At the r2SCAN+rVV10 level, Cu adatom on freestanding pristine 1H-MoS₂ monolayer, biaxially stretched by 6% (where it lands) shows a Bader charge of Cu of 0.58 e, a shortest Cu-S distance of 2.24 Å and a shortest Cu-Mo distance of 2.60 Å. According to HSE06-D3(BJ)//r2SCAN+rVV10, the etch step (*O)2SiF2 + HCl(g) + H2O(g) → (*O)SiClF2 + *OH + H2O(g) (HCl breaking the Si-O back bond, with H2O as the proton's relay; once the site has reacted with 1 HF) on hydroxylated α-cristobalite SiO₂(101) surface with a single-silanol density of 4.9 OH/nm² (1.63 nm² cell) (remark: not checked against measurements; a better way to the gas may need less) has a desorption energy of the gaseous product of 0.63 eV. At the ωB97M-V/SMD//B3LYP-D4 level, the aqueous cleavage of the Si-Ge bond of SiH2(OH)-Ge(SiH3)3 (a cluster model of SiGe) by HF (3 further explicit waters, etchant at 1 mol/L, associative path) (remark: this method missed its lab check) shows an electronic energy of the reactant complex relative to the separated reactants of -35.7 kJ/mol, an electronic energy of the first transition state relative to the separated reactants (Si-F forms and 2 H transfers) of -10.7 kJ/mol, an electronic energy of the first intermediate relative to the separated reactants (adduct) of -19.4 kJ/mol, an electronic energy of the second intermediate relative to the separated reactants (with the bond broken and a new group on the center) of -31.6 kJ/mol, an electronic energy of the third transition state relative to the separated reactants (H transfer) of -21.9 kJ/mol and an electronic energy of the product complex relative to the separated reactants of -123.9 kJ/mol. According to RPBE on r2SCAN+rVV10 geometries, one Cu atom on a suspended graphene membrane with a four-atom pore made by removing one C and the three atoms bonded to it (remark: the same calculation in r2SCAN+rVV10 missed its lab check) has a binding energy (at its deepest site, against the free atom, positive if bound) of 1.19 eV and an energy relative to an adatom on the pristine sheet (at its deepest site) of -1.29 eV. At the scalar-relativistic CCSD(T) level, an isolated neutral Si–Ir atom pair (lowest electronic state found, relative to the separate atoms) (remark: not checked against measurements; lacks spin-orbit coupling, which matters here) shows an interaction energy (0.9 Å apart) of 190.8 eV, an interaction energy (1 Å apart) of 118.4 eV, an interaction energy (1.1 Å apart) of 72.24 eV, an interaction energy (1.2 Å apart) of 43.65 eV, an interaction energy (1.3 Å apart) of 25.65 eV and an interaction energy (1.4 Å apart) of 14.08 eV. At the r2SCAN with half a core hole level, an O atom (neighbours Ga at 1.89 Å (which has 4 O), Zn at 2.04 Å (4 O), In at 2.13 Å (6 O), In at 2.44 Å (6 O)) in amorphous indium gallium zinc oxide with an atomic ratio of In:Ga:Zn = 5:1:6 (defect-free, quenched sample 1, 1 eV broadening, energy scale calibrated to ZnO's measured peak) (remark: such values missed their lab check; a learned potential made the glass) shows an onset of the O K-edge absorption (where the cross-section reaches 0.25 Mb) of 532.01 eV, a centroid of the O K-edge absorption (over 528 to 548 eV) of 538.67 eV, a peak energy of the O K-edge absorption (1st of 2 peaks) of 534.3 eV and a peak energy of the O K-edge absorption (2nd of 2 peaks) of 537.2 eV. At the transition-state theory on rev-vdW-DF2//r2SCAN+rVV10 level, the reaction Mo(C6H6)2 → Mo(C6H6)* + C6H6 at a full inhibitor layer of acetylacetone (enol) (bound by Hacac + OH* → C5H7O2* + H2O; 3.6 per nm²), less one molecule per cell, on a-Al₂O₃ with a surface OH coverage of 7.2 per nm² (1.11 nm² cell, gas at 10 Pa) (remark: not checked against measurements; a lower path may exist; a structure isn't fully relaxed; from a constrained structure, not a true saddle; one patch of a glass that a learned potential made; the constraint may raise the top; the slab has a lower form; the true top may be higher; with estimated vibrations) shows a log10 of the net rate per site in s⁻¹, ignoring competing reactions (150 °C) of -23.7, a log10 of the net rate per site in s⁻¹, ignoring competing reactions (250 °C) of -19.0 and a log10 of the net rate per site in s⁻¹, ignoring competing reactions (350 °C) of -15.8. According to rev-vdW-DF2, pseudomorphic Ru on Ta(110) (remark: the same calculation in r2SCAN+rVV10 missed its lab check on wetting) has an energy per atom to add monolayer 1 from the unstrained bulk metal (negative if it wets) of -0.14 eV, an energy per atom to add monolayer 2 from the unstrained bulk metal of 0.83 eV, an energy per atom to add monolayer 3 from the unstrained bulk metal of 0.39 eV, a change in surface energy from the first monolayer, against the bulk metal of -0.28 J/m², a binding energy per atom of the first monolayer against free atoms (positive if bound) of 7.30 eV and an energy per atom to bury the first monolayer under the substrate's top layer of -0.02 eV. At the LC-ωPBE-D3(BJ)/SMD//B3LYP-D4 level, Si–O bond cleavage in Si(OH)₃-OSiF₃ (a cluster model of SiO₂) by F⁻ in aqueous solution (3 further explicit waters, etchant at 1 mol/L, associative path) (remark: this method missed its lab check) shows a Gibbs energy barrier at 25 °C (largest rise from the reactants or any minimum reached first) of 34.9 kJ/mol and a log10 of the Eyring rate per bond in s⁻¹ (25 °C, 1 mol/L of etchant) of 6.7. At the ωB97M(2)//PBE0-D3(BJ) level, the gas-phase reaction HfCl3(NiPr2) → HfCl3 + NiPr2 (remark: not checked against measurements) shows a bond dissociation enthalpy at 298 K of 419.0 kJ/mol. According to detailed balance with unit sticking on r2SCAN+rVV10//rev-vdW-DF2, the Mo₂N(001) slab (β phase, Mo/N termination) with H₂O adsorbed (remark: the same calculation in rev-vdW-DF2 missed its lab check on binding energies) has a log10 of the desorption rate constant in s⁻¹ (200 °C) of 6.1, a log10 of the desorption rate constant in s⁻¹ (300 °C) of 7.7 and a log10 of the desorption rate constant in s⁻¹ (400 °C) of 8.7. According to r2SCAN, an interstitial hydrogen atom in HfSiO₄ (I4₁/amd) (net spin 0 μB at charge +1 and 1 μB at charge 0) (remark: one charge is never the lowest (negative U); such values missed their lab check) has a relaxation energy (charge +1, from the geometry of charge 0) of 4.32 eV. At the r2SCAN+rVV10 level, a surface N atom (bonded to 3 Si, and to Al of the adsorbate; level with the adsorbate-free surface's top heavy atom) beside intact adsorbed AlMe3 on pristine β-Si₃N₄(0001) (coverage 0.67 per nm²) (remark: the surface is metastable, as it has a lower form; at best metastable, as a reacted form is lower) shows a shortest bond length N-Si of 1.72 Å, a longest bond length N-Si of 1.93 Å and a bond length N-Al (to the adsorbate) of 1.87 Å. At the r2SCAN+rVV10 level, HfCl4 adsorbed on 4H-SiC(000-1), with one H on each top C atom (coverage 1.02 per nm², intact) shows a net Bader charge on the adsorbate of -0.01 e and a vacuum level shift on adsorption of 0.06 eV. At the r2SCAN level, an O atom (bonded to 2 Ga and 2 Zn; 2.75 Å from the defect) at an O vacancy (charge +2; the missing O was bonded to 1 In and 2 Ga; nearest metals Ga at 2.3 Å, In at 2.3 Å, Ga at 2.8 Å, Ga at 3.2 Å and Ga at 3.2 Å) in amorphous indium gallium zinc oxide with an atomic ratio of In:Ga:Zn = 1:3:2 (remark: not checked against measurements; a learned potential made the glass; without the cell's charged background, about 0.2 eV higher per unit of positive charge; with the core hole its sign may differ) shows an initial-state O 1s binding-energy shift (relative to its element's mean in the defect-free film) of 0.89 eV and an initial-state O 1s binding-energy shift (relative to the same atom without the defect) of 0.31 eV. According to PBEsol, Mg/Ti co-substituted AlN in the layered hexagonal phase, kept flat, with cation-site fractions of 16.7% and 16.7%, respectively (stress-free, one quasi-random Al32Mg8Ti8N48 cell) (remark: not checked against measurements) has an energy relative to the wurtzite phase of 45.2 meV per formula unit. According to r2SCAN + Boltzmann transport with a constant mean free path, Nb₃AsTe₃ (P6₃/m) (r2SCAN structure) (remark: not checked against measurements) has a transverse orbital magnetoresistance Δρ/ρ (averaged over three axes, with field times mean free path at 100 T nm) of 3.8 %, a transverse orbital magnetoresistance Δρ/ρ (averaged over three axes, with field times mean free path at 1000 T nm) of 100 %, a longitudinal orbital magnetoresistance Δρ/ρ (averaged over three axes, with field times mean free path at 100 T nm) of 1.7 % and a longitudinal orbital magnetoresistance Δρ/ρ (averaged over three axes, with field times mean free path at 1000 T nm) of 34 %. According to PBEsol, a cluster of 5 Ni atoms on Si(111) with each top Si atom bonded to one CH₃ (unreacted with the surface) (remark: the same calculation in r2SCAN+rVV10 missed its lab check; may include a change of the surface itself; an atom lies within the surface; a larger cell may hold a lower, longer shape; the flat form isn't level) has an energy of the heaped or upright form less the flat-lying form of 1.84 eV. According to ωB97M-V//ωB97X-D3(BJ), gaseous Sn(O)Me2 (name: dimethyloxotin) has a root-mean-square radius of the extra electron's orbital in the relaxed anion of 2.1 Å. According to r2SCAN+rVV10, the reaction hexyne → C6H10* (in which its C bonds to the surface's N; hexyne = 3-hexyne) on TiN (100), bare (1.16 nm² cell) (remark: this method missed its lab check on barriers) has an activation barrier (from the adsorbed state) of 1.05 eV and a transition-state energy (relative to the separated reactants) of -0.08 eV. According to rev-vdW-DF2, the Cl-transfer step from adsorbed Al(CH₃)Cl₂ to the Co(0001) surface, Al(CH₃)Cl₂* → Al(CH₃)Cl* + Cl* (remark: this method missed its lab check; an earlier saddle may be higher; a reactant or product has no intact minimum; further bonds break past the saddle) has an energy of the transition state relative to the gas-phase reactant of -1.84 eV. According to LAK on r2SCAN geometries, an O atom (bonded to 1 Ga and 3 Zn; 3.75 Å from the defect) at interstitial H (charge -1; as H on metal; nearest metals Zn at 1.6 Å, Zn at 1.7 Å, Ga at 2.3 Å, Zn at 2.9 Å and Zn at 3.0 Å) in amorphous indium gallium zinc oxide with an atomic ratio of In:Ga:Zn = 1:3:6 (remark: such values missed their lab check; a learned potential made the glass; usually not the lowest form at this charge) has a quadrupole coupling C_Q of ¹⁷O of 3.32 MHz. According to harmonic transition-state theory on rev-vdW-DF2, *RuCl₂(CO)₃ + *AlH₂ → *RuCl(CO)₃ + *AlH₂Cl on Al-terminated RuAl(100) (remark: this method missed its lab check on barriers; only an estimate, as no saddle converged) has a log10 of the forward rate constant in s⁻¹ (200 °C, per site at unit coverages) of 6.1, a log10 of the forward rate constant in s⁻¹ (300 °C, per site at unit coverages) of 7.4, a log10 of the forward rate constant in s⁻¹ (400 °C, per site at unit coverages) of 8.2 and a log10 of the backward rate constant in s⁻¹ (300 °C, per site at unit coverages) of -0.3. According to ωB97X-D3(BJ), gaseous HfCl4(NH3)⁻ (doublet, anion of: amminetetrachlorohafnium) has a Hirshfeld charge on the Hf atom of 0.30 e, a least positive Hirshfeld charge on one Cl atom of -0.38 e, a most positive Hirshfeld charge on one Cl atom of -0.34 e, a Hirshfeld charge on the ammine ligand of 0.14 e, a Hirshfeld spin population on the Hf atom of 0.80 and a lowest Hirshfeld spin population on one Cl atom of 0.03. According to HISS, P on O's site in monoclinic HfO2 (P21/c) (on the O site with 3 Hf neighbours at a mean 2.08 Å, net spin 1 μB at charge +6 and 0 μB at charge +5, in a metastable form at charge +5) (remark: it has rearranged away from the named sites; one charge is never the lowest (negative U); an unsure charge correction; such values missed their lab check) has a relaxation energy (charge +6, from the geometry of charge +5) of 2.39 eV and a relaxation energy (charge +5, from the geometry of charge +6) of 2.42 eV. At the ωB97X-D3(BJ) level, gaseous HfHCl3⁻ (doublet, anion of: trichlorohydridohafnium) shows a zero-point energy of 0.229 eV, a lowest harmonic wavenumber of 61 cm-1 and a highest harmonic wavenumber of 1595 cm-1. At the PBEsol ΔSCF on r2SCAN geometries level, a Hf atom (bonded to 7 O at 2.05 to 2.40 Å; 2.5 Å from the defect's centre; 3.5 Å into the amorphous HfO2 from the electrode's outer plane) at an O vacancy (2.1 Å into the amorphous HfO2 from the electrode's outer plane) in a stack of TiN(001)–amorphous HfO₂–TiN(001) junction with O added at an areal density of 5.2 nm⁻² (remark: atoms' shifts narrowly missed their lab check; one small model of the interface; the stack has a lower, rebuilt form; the oxide's binding energies are probably too high) shows a difference of the Hf 4f binding energy from that of gaseous HfF4 (the solid's counted from the Fermi level, and the gas's from the vacuum level) of -8.30 eV. At the r2SCAN+rVV10 level, rutile TiO2 with 2 Ga for Ti and 2 Ta for Ti in 8 formula units (lowest arrangement found, stress-free, space group Cm, the ideal rutile cell's axes a ≤ b) (remark: not checked against measurements; functionals disagree on whether it's polar; undoped rutile TiO2 comes out much too soft; includes local shifts around the defects) shows a mean polar displacement of Ti along a of 0.004 Å, a mean polar displacement of Ti along b of 0.004 Å and a mean polar displacement of Ti along c of 0.037 Å. According to ωB97M-V//ωB97X-D3(BJ), the gas-phase ion-pair formation e⁻ + IrCp(C2Me2) → IrCp⁻ + MeC≡CMe⁺ + e⁻ (C2Me2: 2-butyne) (remark: not checked against measurements) has a thermochemical threshold energy at 0 K of 12.37 eV. According to r2SCAN+rVV10//rev-vdW-DF2, Mo(CH₂CHCHCH₂)₂* → Mo(CH₂CHCHCH₂)* + CH₂CHCHCH₂* on Mo(110) (remark: this method puts whole depositions too far uphill) has a reaction energy (each species adsorbed separately) of -0.18 eV. At the r2SCAN level, Au₂ScAl (Fm3̄m) (remark: not checked against measurements; the lattice has imaginary phonons at 295 K in one or more functionals) shows a squared Drude plasma energy of 39.2 eV². According to r2SCAN, Al substituting for Ru at the coincidence interface of RuAl(110) with Ta-terminated WC-type TaN(0001) (substituting on the most open Ru site, one antisite atom per 1.51 nm², matched at 6:10 surface cells, rotated by 24.7°, TaN strained by 1.6% and -0.5%) (remark: not checked against measurements; an idealized interface, with no sites tried inside the TaN) has a segregation energy from a substitutional site in bulk RuAl (negative if bound) of 0.55 eV.